r2SCAN meta-GGA gives Sr substituting for La in LaPt5 (space group P6/mmm) (1 in 6) (remark: doubtful: it includes the strain energy of another functional's geometry) a substitution energy E_sub of 1.42 eV.
PET-OMat-S (machine-learned potential) gives antimony replacing selenium in KNaSe (space group F-43m, #216) (1 in 8) a substitution energy E_sub of 2.87 eV.
r²SCAN+rVV10 gives P substituting for S (site 3 of 4) in WMoS4 (space group P-3m1) (1 in 32) a substitution energy E_sub of 1.95 eV.
PBE+D3(BJ) predicts that I substituting for Se (site 3 of 3) in Sn4S5Se3 (space group Pm) (1 in 6) (remark: doubtful) has a substitution energy E_sub of -0.12 eV.
DFT (PBE) predicts that In substituting for Zn (site 1 of 4) in Hg2Zn2S3Se (space group P3m1) (1 in 12) has a substitution energy E_sub of 0.75 eV.
WC gives Bi substituting for Cd (next to 4 Br and 2 S) in CdSbS2Br (space group C2/m) (1 in 6) (remark: doubtful: it includes the strain energy of another functional's geometry) a substitution energy E_sub of 1.44 eV.
DFT (PBE) gives Ag substituting for Si in TiSiO4 (space group Cmmm) (1 in 4) (remark: doubtful: it includes the strain energy of another functional's geometry) a substitution energy E_sub of 8.77 eV.
DFT (PBEsol) predicts that oxygen replacing nitrogen (next to 3 Ge) in Ge3N8Si3 (space group P-6, #174) (1 in 16) (remark: doubtful) has a substitution energy E_sub of -0.11 eV.
PET-OMAD-S (machine-learned potential) gives lutetium replacing calcium in AgCaGaSb2 (space group P3m1, #156) (1 in 6) a substitution energy E_sub of 0.36 eV.
AM05 gives tin replacing antimony (site 1 of 2) in Bi2GeSb2Te7 (space group P3m1, #156) (1 in 6) (remark: doubtful: it includes the strain energy of another functional's geometry) a substitution energy E_sub of -0.08 eV.
PBE+D3 gives iodine replacing tellurium (6-fold site) in Sb2SeTe2 (space group C2/m, #12) (1 in 12) (remark: doubtful: it includes the strain energy of another functional's geometry) a substitution energy E_sub of -0.19 eV.
r2SCAN meta-GGA predicts that germanium replacing silicon in nickel disilicide (space group Fm-3m, #225) (1 in 16) has a substitution energy E_sub of 0.50 eV.